Computed values

[HSE06 hybrid DFT] rhombohedral bismuth(III) selenide, point defect H_Se, 6c site, 3-fold coordinated by bismuth, average site–Bi distance 2.85 Å (remark: this method missed its lab check): highest stable charge = 1 e, lowest stable charge = 0.00 e